Relaxed structures from a DFT study of the aqueous cleavage of the In-As bond of InCl2(H2O)-AsH2 (a cluster model of InAs) by water; 3 further explicit waters, hydrolysis

They can include metastable forms and fragments. Learned potentials proposed many of the starting structures.

The products' complex (1 As, 2 Cl, 12 H, 1 In and 5 O atoms, singlet), relaxed in B3LYP-D4 in a continuum of water:
21
pbc="F F F"
O 1.517 -2.879 -0.561
In -0.019 -1.348 0.296
Cl 1.531 -0.971 2.165
Cl -1.472 -3.05 1.376
As 1.531 2.967 1.146
O -1.309 0.435 0.938
O -2.439 0.785 -1.444
O 1.285 0.199 -0.857
O -0.976 -1.409 -1.578
H 1.829 -3.552 0.067
H -3.386 0.584 -1.49
H 0.401 3.039 2.165
H 1.56 4.469 0.904
H -0.777 1.209 1.194
H 0.871 0.433 -1.705
H 2.626 2.995 2.202
H -1.967 -0.085 -1.624
H 1.147 -3.376 -1.31
H -1.522 -2.208 -1.634
H 1.395 1.05 -0.375
H -1.825 0.714 0.126
